{"formula": "unpassivated surface of amorphous InGaZnO4", "case": "etch step NF3(g) → F (on 2 Zn) + NF2 (on 1 O) (NF3 breaking its N-F bond), in-plane cell area of 1.16 nm²", "xc": "r²SCAN+rVV10", "remark": "one patch of a glass that a learned potential made", "highest occupied level of the slab (before the step, relative to vacuum) [eV]": -7.24, "lowest unoccupied level of the slab (before the step, relative to vacuum) [eV]": -5.32, "change in the cell's outward dipole (at the transition state, from the surface before the step) [e Å]": 0.23}
{"formula": "clean InAs(110)", "case": "etch step CH3Cl(g) → CH3 (on 1 As) + Cl (on 1 In) (CH3Cl breaking its C-Cl bond), in-plane cell area of 1.57 nm²", "xc": "r²SCAN+rVV10", "remark": "its k-points omit Γ, so the gap may be too wide", "highest occupied level of the slab (before the step, relative to vacuum) [eV]": -5.40, "lowest unoccupied level of the slab (before the step, relative to vacuum) [eV]": -3.72}
{"formula": "α-cristobalite SiO2(101) with 4.9 single silanols per nm²", "case": "reaction O-Zr(NMe2)2(OH)* + H2O → O-Zr(NMe2)(OH)2* + HNMe2 (co-reactant's ligand exchange; following O-H* + Zr(NMe2)4 → O-Zr(NMe2)3* + HNMe2 and then O-Zr(NMe2)3* + H2O → O-Zr(NMe2)2(OH)* + HNMe2; the grafted Zr is bonded to one O and one OH of the surface), 1.63 nm² cell", "xc": "r²SCAN+rVV10", "highest occupied level of the slab (before the step, relative to vacuum) [eV]": -5.35, "lowest unoccupied level of the slab (before the step, relative to vacuum) [eV]": -1.40, "change in the cell's outward dipole (at the transition state, from the surface before the step) [e Å]": -0.07}
{"formula": "Ge(111):H (1 H per top Ge)", "case": "etch step (*Ge)3Ge(OH) + H2O(g) + NH3(g) → (*Ge)2Ge(OH)2 + *GeH + NH3(g) (H2O breaking the Ge-Ge back bond, with NH3 as the proton's relay), in-plane cell area of 1.25 nm²", "xc": "r²SCAN+rVV10", "remark": "its k-points omit Γ, so the gap may be too wide", "highest occupied level of the slab (before the step, relative to vacuum) [eV]": -4.75, "lowest unoccupied level of the slab (before the step, relative to vacuum) [eV]": -3.27, "highest occupied level of the slab (after the step, with any gaseous product gone, relative to vacuum) [eV]": -4.85}
{"formula": "AlN (10-10) facet with one Al–NH2 bond per top Al and one N–H bond per top N", "case": "reaction N-H* + N-Al(NH2)2* → (N)2Al(NH2)* + NH3 (condensation; following N-H* + AlMe3 → N-AlMe2* + CH4 and then N-AlMe2* + NH3 → N-AlMe(NH2)* + CH4 and then N-AlMe(NH2)* + NH3 → N-Al(NH2)2* + CH4; the grafted Al is bonded to one N and one NH2 of the surface), simulation cell of area 0.93 nm²", "xc": "r²SCAN+rVV10", "highest occupied level of the slab (before the step, relative to vacuum) [eV]": -5.08, "lowest unoccupied level of the slab (before the step, relative to vacuum) [eV]": -1.01, "change in the cell's outward dipole (at the transition state, from the surface before the step) [e Å]": 0.10}
{"formula": "Si0.5Ge0.5(100), with OH on each dimer's Si and H on its Ge, on alternate sides of the row", "case": "etch step (*Ge)2(*GeH)Si(OH) + H2O(g) + H2O(g) → (*Ge)2Si(OH)2 + *GeH2 + H2O(g) (H2O breaking the Si-Ge dimer bond, with a second H2O as the proton's relay), at the Si that starts bonded to O at 1.66, Ge at 2.39, Ge at 2.39 and Ge at 2.46 Å, whose 2.46 Å bond breaks, 1.22 nm² cell", "xc": "r²SCAN+rVV10", "remark": "its k-points omit Γ, so the gap may be too wide; one random arrangement of the alloy", "highest occupied level of the slab (before the step, relative to vacuum) [eV]": -4.72, "lowest unoccupied level of the slab (before the step, relative to vacuum) [eV]": -3.23, "highest occupied level of the slab (after the step, with any gaseous product gone, relative to vacuum) [eV]": -4.91}
{"formula": "a-Si2N2O slab carrying 1.7 NH2, 3.4 OH and 3.4 NH per nm² of surface", "case": "etch step (*NH)(*O)Si(OH)2 + H2O(g) → (*NH)Si(OH)3 + *OH (H2O breaking the Si-O back bond, with a neighbouring group of the surface as the proton's relay; once the site has reacted with 1 H2O), scission of the 1.66 Å bond at the Si with starting bonds Si-O 1.62, 1.63, 1.66 Å and Si-N 1.71 Å, in-plane cell area 1.18 nm²", "xc": "r²SCAN+rVV10", "remark": "one patch of a glass that a learned potential made; one site of one small amorphous model; the surface is metastable, as it has a lower form", "highest occupied level of the slab (before the step, relative to vacuum) [eV]": -5.32, "lowest unoccupied level of the slab (before the step, relative to vacuum) [eV]": -0.92}
{"formula": "Si(110):H (1 H per top Si)", "case": "etch step (*Si)(*SiH)2Si(NH2) + HCl(g) → (*Si)(*SiH)SiCl(NH2) + *SiH2 (HCl breaking the Si-Si chain bond), in-plane cell area of 1.25 nm²", "xc": "r²SCAN+rVV10", "remark": "its k-points omit Γ, so the gap may be too wide", "highest occupied level of the slab (before the step, relative to vacuum) [eV]": -5.25, "lowest unoccupied level of the slab (before the step, relative to vacuum) [eV]": -3.18}
{"formula": "4H-SiC(000-1):H (1 H per top C)", "case": "etch step (*Si)3CH + CH3(g) → (*Si)3C• + CH4(g) (CH3• taking H), in-plane cell area of 0.98 nm²", "xc": "r²SCAN+rVV10", "remark": "on the hexagonally stacked one of this polytype's two terraces", "highest occupied level of the slab (after the step, with any gaseous product gone, relative to vacuum) [eV]": -4.19, "lowest unoccupied level of the slab (after the step, with any gaseous product gone, relative to vacuum) [eV]": -3.00, "change in the cell's outward dipole (after the step, with any gaseous product gone, from the surface before the step) [e Å]": -0.06}
{"formula": "a-HfO2 (6.7 OH/nm²)", "case": "reaction O-H* + HfCp(NMe2)3 → O-Hf(C5H5)(NMe2)2* + HNMe2 (first ligand exchange), simulation cell of area 1.19 nm²", "xc": "r²SCAN+rVV10", "remark": "one patch of a glass that a learned potential made", "highest occupied level of the slab (before the step, relative to vacuum) [eV]": -5.68, "lowest unoccupied level of the slab (before the step, relative to vacuum) [eV]": -1.43, "highest occupied level of the slab (after the step, with any gaseous product gone, relative to vacuum) [eV]": -4.52, "lowest unoccupied level of the slab (after the step, with any gaseous product gone, relative to vacuum) [eV]": -1.83}
{"formula": "GaN(10-10), with one NH2 on each top Ga and one H on each top N", "case": "reaction N-H* + AlMe3 → N-AlMe2* + CH4 (first ligand exchange), 0.99 nm² cell", "xc": "r²SCAN+rVV10", "highest occupied level of the slab (before the step, relative to vacuum) [eV]": -5.08, "lowest unoccupied level of the slab (before the step, relative to vacuum) [eV]": -2.52, "highest occupied level of the slab (after the step, with any gaseous product gone, relative to vacuum) [eV]": -5.57, "lowest unoccupied level of the slab (after the step, with any gaseous product gone, relative to vacuum) [eV]": -3.29}
{"formula": "bare GaP(110)", "case": "etch step *PH2 + *PH → *P + PH3(g) (PH3 forming from PH2 and a neighbouring PH; once the site has reacted with 3 HBr), 1.25 nm² cell", "xc": "r²SCAN+rVV10", "remark": "its k-points omit Γ, so the gap may be too wide; the initial surface may have a lower form", "highest occupied level of the slab (before the step, relative to vacuum) [eV]": -6.21, "lowest unoccupied level of the slab (before the step, relative to vacuum) [eV]": -4.51}